DFT results

When triclinic Cr2WV6 (#2) is calculated with r2SCAN meta-GGA, the field gradient Vzz (W) is 2.62 ×10²¹ V/m², the field gradient's asymmetry (W) is 0.88, the field gradient Vzz (Cr) is -0.55 ×10²¹ V/m², the field gradient's asymmetry (Cr) is 0.93, the quadrupole coupling size (Cr) is 1.99 MHz and the highest NQR line (Cr) is 1.13 MHz. We ran r2SCAN meta-GGA on YZrRh (Pnma) and found that its permittivity at 633 nm (ε1) is 2.9 and its permittivity at 633 nm (ε2) is 17. We ran r2SCAN meta-GGA on hexagonal CoZr6As2 (#189) and found that its shear modulus is 71.1 GPa, its Young's modulus is 181 GPa, its Poisson ratio is 0.27, its density is 7.21 g/cm³, its hydrostatic bulk modulus is 131 GPa and its universal anisotropy index is 0.13. We ran r2SCAN+rVV10 shifted to the HSE06 gap on hexagonal C9H9BN6O3 (#176) and found that its refractive index at long wavelengths is 1.77, its electronic permittivity is 3.14, its refractive index at 589 nm is 1.82, its birefringence at long wavelengths is 0.439, its birefringence at 589 nm is 0.494 and its Abbe number is 21. When orthorhombic GaAu2Ag3 (#25) is calculated with r2SCAN meta-GGA, the mean interband ε2 from 800 to 2500 nm is 48. We ran r2SCAN meta-GGA on trigonal Zn3CuPt2 (#164) and found that its mean Bader basin volume (Pt) is 19.1 Å³, its mean Bader basin volume (Cu) is 12.0 Å³ and its mean Bader basin volume (Zn) is 10.6 Å³. We ran r2SCAN meta-GGA on tetragonal lanthanum oxyfluoride and found that its bulk modulus is 115 GPa. When tetragonal Al5MnY (#123) is calculated with r2SCAN meta-GGA, the unscreened plasma energy of free electrons is 3.54 eV, the least unscreened plasma energy over polarisations is 3.37 eV, the lowest plasmon is 15.58 eV, the plasmonic quality −ε1/ε2 at 633 nm is 0.08, the sunlight absorbed by an opaque piece is 41 % and the daylight through a 10 nm film is 22 %. When tetragonal PtNi2FeN (#123) is calculated with r2SCAN meta-GGA, the energy of formation is -0.17 eV/atom. When tetragonal Ni2Ti2Sc (#127) is calculated with r2SCAN meta-GGA, the mean spins with what they induce (Sc) is 0.57 μB. When rhombohedral Fe4MnVSi2 (#166) is calculated with r2SCAN meta-GGA (remark: metallic, and in good metals electrons carry most of the heat), the bulk over shear modulus is 1.74, the longitudinal sound speed is 7.62 km/s, the transverse sound speed is 4.34 km/s, the mean sound speed is 4.83 km/s, the Debye temperature is 650 K and the minimum lattice thermal conductivity is 1.9 W/(m K). When triclinic C14H12O3 (#2) is calculated with r2SCAN+rVV10, the mean electron mass is 4.00 m_e. We ran r2SCAN meta-GGA on Sc2Ti4Sn3N3 (C2/c) and found that its states at the Fermi level is 0.55 per eV per atom. We ran r2SCAN+rVV10 on rhombohedral Cs2ZnC2O6 (#166) and found that its nearest neighbours (C–O) is 1.29 Å, its nearest neighbours (Zn–O) is 2.12 Å and its nearest neighbours (Cs–O) is 2.92 Å. When monoclinic C7H6O3S (#14) is calculated with r2SCAN+rVV10, the distance to the next valence band is 0.00 eV. When tetragonal CrMoW2 (#123) is calculated with r2SCAN meta-GGA, the net moment is 0.02 μB/atom. We ran r2SCAN+rVV10 on monoclinic GaAsS4 (#14) and found that its electron mass within layers is 1.0 m_e, its electron density of states mass is 1.6 m_e, its effective density of conduction states at 300 K is 5e+19 per cm³, its distance to the next conduction band is 0.05 eV, its hole mass is 1.8 m_e and its hole mass within layers is 1.2 m_e. When triclinic C11H17NO9Zn (#1) is calculated with r2SCAN+rVV10, the shear modulus is 6.7 GPa, the Young's modulus is 18.2 GPa, the Poisson ratio is 0.35, the density is 1.74 g/cm³, the hydrostatic bulk modulus is 18.9 GPa and the universal anisotropy index is 3.3. When rhombohedral Pd2Ca3 (#148) is calculated with r2SCAN meta-GGA, the elastic constant (C11) is 66.8 GPa, the elastic constant (C12) is 26.0 GPa, the elastic constant (C13) is 28.1 GPa, the elastic constant (C33) is 75.0 GPa, the elastic constant (C44) is 18.0 GPa and the elastic constant (C14) is -2.8 GPa. When orthorhombic Ni4CeSi (#65) is calculated with HSE06 hybrid DFT, the calculated band gap is 0.00 eV. We ran HSE06 hybrid DFT on Li4FePo3O12 (P2) and found that its calculated band gap is 1.01 eV. When orthorhombic Ga5Ru6Ti (#65) is calculated with r2SCAN meta-GGA, the plasma frequency is 4.66 eV, the rms Fermi velocity is 3.81 ×10⁵ m/s, the resistivity times mean free path is 9.92 ×10⁻¹⁶ Ω m², the lowest plasma frequency is 4.16 eV, the highest plasma frequency is 4.94 eV and the resistivity times mean free path along best axis is 9.01 ×10⁻¹⁶ Ω m². When monoclinic RuW3Ta6 (#11) is calculated with r2SCAN meta-GGA, the electrons per atom (filled shells, Ta 5d) is 4.0, the band centre from the Fermi level (filled shells, Ta 5d) is -2.22 eV, the electrons per atom (filled shells, W 5d) is 5.0, the band centre from the Fermi level (filled shells, W 5d) is -2.14 eV, the electrons per atom (filled shells, Ru 4d) is 7.3 and the band centre from the Fermi level (filled shells, Ru 4d) is -2.96 eV. We ran r2SCAN shifted to the HSE06 gap on orthorhombic CrGaMg2N4 (#31) and found that its refractive index at long wavelengths is 2.46, its electronic permittivity is 6.04, its refractive index at 589 nm is 3.03, its birefringence at long wavelengths is 0.061, its birefringence at 589 nm is 0.161 and its onset of direct absorption at 1 per μm is 2.16 eV.